Calculated properties

crystal & symmetry & system & method & remark & result \\
\hline
amorphous Ga2O3 & - & O atom (bonded to 3 Ga; to 4 Ga without the defect; 3.26 Å from the defect) at an O vacancy (charge +2; the missing O was bonded to 3 Ga; nearest metals Ga at 2.2 Å, Ga at 2.4 Å, Ga at 2.7 Å, Ga at 3.4 Å and Ga at 3.5 Å) & HSE06 on r2SCAN geometries & such values missed their lab check; a learned potential made the glass & quadrupole coupling C_Q of ¹⁷O 3.84 MHz \\
gas-phase dissociative ionization e⁻ + iBu → CH3CH(CH)CH3⁺ (rearranged) + H + 2 e⁻ & - & parent molecule: isobutyl radical & ωB97M-V//ωB97X-D3(BJ) & not checked against measurements & thermochemical threshold energy at 0 K 10.11 eV \\
Ti substituting for Ru at the coincidence interface of RuAl(110) with Ti-terminated TiN(111) & - & one solute atom per 1.64 nm², with TiN strained 1.7% and -1.2% to fit a 13:21 surface-cell match at 11.3° rotation & RPBE & not checked against measurements; an idealized interface, with no sites tried inside the TiN & segregation energy from a substitutional site in bulk RuAl (negative if bound) (most stable site) -0.01 eV \\
Ru(0001), with a quarter layer of O in hcp hollows (2×2) & - & C atom (bonded to 3 H and C; C-C 1.53 Å) of intact adsorbed SiMe3(NEt2), coverage 0.99 per nm² & r2SCAN+rVV10 & - & shortest bond length C-H 1.09 Å; longest bond length C-H 1.12 Å; height above the adsorbate-free surface's top heavy atom 1.7 Å \\
an isolated pair of neutral Y and W atoms & - & lowest electronic state found, relative to the separate atoms & scalar-relativistic CCSD(T) & not checked against measurements; lacks spin-orbit coupling, which matters here & interaction energy (1.1 Å apart) 138.6 eV; interaction energy (1.2 Å apart) 86.86 eV; interaction energy (1.3 Å apart) 54.21 eV; interaction energy (1.4 Å apart) 33.06 eV; interaction energy (1.5 Å apart) 19.55 eV; interaction energy (1.6 Å apart) 11.01 eV \\
Rh(acac)(cod) adsorbed on Rh(211) & - & acac: acetylacetonate, cod: 1,5-cyclooctadiene & rev-vdW-DF2 & this method missed its lab check & adsorption energy (negative if bound) -2.94 eV; formation energy (against Rh(s), CH4(g), H2O(g) and H2(g)) 10.60 eV \\
Zn-doped stepped Ir(211) (one substitutional dopant in the top plane) & - & - & rev-vdW-DF2 & this method missed its lab check on pure metals & substitution energy (Zn taken from solid Zn, Ir returned to solid Ir) -1.34 eV; segregation energy (from the like site 4.6 Å deep, negative if this site is favored) -1.47 eV \\
LiPt₇ & Fm3̄m, #225 & - & TASK & not checked against measurements & Fermi surface area summed over both spins 56.8 Å⁻²; mean Fermi velocity 5.57 ×10⁵ m/s; density of states at the Fermi level 1.13 states/(eV atom) \\
MgO & - & Fe interstitial, charge state +2, 4 unpaired electrons & PBEsol & - & distance from Fe to O (the 2 nearest O) 1.78 Å; stretching force constant between Fe and O (the 2 nearest O) 19.8 eV/Å²; distance from Fe to O (the 3rd to 4th nearest O) 2.04 Å; stretching force constant between Fe and O (the 3rd to 4th nearest O) 5.7 eV/Å²; distance from Fe to Mg (the 2 nearest Mg) 2.19 Å; stretching force constant between Fe and Mg (the 2 nearest Mg) 11.8 eV/Å² \\
InAs & P6₃mc, #186 & I2-type BSF on (0001) & r²SCAN & - & fault energy -29.7 mJ/m²; fault energy before relaxation -29.1 mJ/m² \\
dissociative electron attachment to gas-phase RuI₃ yielding RuI₂⁻ + I & - & - & B2GP-PLYP-D3(BJ)//ωB97X-D3(BJ) & not checked against measurements & thermochemical threshold energy at 0 K -1.14 eV \\
adsorbate-free Al (111) facet & - & Cl atom (bonded to Zr; one of 2 alike) of intact adsorbed ZrCl4, adsorbate coverage of 0.91 per nm² & r2SCAN ΔSCF on r2SCAN+rVV10 geometries & its lab check passed, but had no case like this & core-level Cl 2p3/2 binding energy (from the Fermi level, calibrated to one measured line) 198.27 eV \\
Si₂₂C₂₂O₃₃H₆₆ model of organosilicate glass (SiCOH) with a methyl-to-silicon ratio of 1 & - & one CO2 molecule, site of lowest insertion energy in one supercell, nearest atom of the unperturbed glass 2.42 Å from its center, tightest contact O–H 2.48 Å & r2SCAN on r2SCAN+rVV10 geometries & not checked against measurements; the glass is a bond-switching model & solution energy (from the free gas, negative if bound) -0.13 eV \\
CH2N(CH2)CH2C(CH2)O adsorbed on Cu(111) & - & - & RPBE//rev-vdW-DF2 & the same calculation in rev-vdW-DF2 missed its lab check & formation energy (against CH4(g), H2O(g), NH3(g) and H2(g)) 9.28 eV \\
monoclinic ZrO2 & P21/c & vacancy of O, charge +1, spin 1/2, on the O site with 3 Zr at a mean 2.09 Å, about C1 symmetry, nucleus: Zr with 6 O at 2.04 to 2.26 Å, with the most spin & HSE06 & hardly checked against measurements for such a metal; much of the isotropic part may be the PAW potential's error; the isotropic part is numerically unsure by about 3 MHz; the orbital term is left out, and may be large; the isotropic part lacks core polarization & principal ⁹¹Zr hyperfine value (smallest in size) -57.0 MHz; principal ⁹¹Zr hyperfine value (middle in size) -64.5 MHz; principal ⁹¹Zr hyperfine value (largest in size) -101 MHz \\
ML MoS₂ & - & one impact of a neutral 5 eV H atom, incident along the normal, aimed at a point 0.1 Å from the highest Mo atom, on a line that passes 1.77 Å from S at the top and 1.80 Å from S at the top, slab at 0 K, depths below the host's highest atom, negative above it & r2SCAN molecular dynamics & one trajectory, not a mean & depth of the projectile (at 12.3 fs) 0.13 Å; depth of the projectile (at 14.5 fs) -0.49 Å; depth of the projectile (at 16.6 fs) -1.10 Å; depth of the projectile (at 18.7 fs) -1.71 Å; depth of the projectile (at 20.8 fs) -2.32 Å; depth of the projectile (at 22.9 fs) -2.93 Å \\